DFT results

r²SCAN predicts that Na diffusion by exchange with a vacancy in trimolybdenum silicide in Pm3̄n (on the Mo sublattice, in a pair with one Mo vacancy) has a Q_Bader(Na), lowest-energy state of 0.76 e, a magnetic moment of Na in the lowest-energy state of 0 μ_B, a relaxation volume Ω_rel of the lowest-energy state of -1.4 Å³, a shortest Na-Si distance in the lowest-energy state of 2.64 Å and a shortest Na-Mo distance in the lowest-energy state of 2.90 Å.

r²SCAN predicts that Al on Mg's site next to Na on Mg's site in MgO in Fm-3m (charge 0, atom: Na with 6 O at 2.21 to 2.22 Å, part of the defect) has a Na Bader charge q (ground state) of 0.82 e.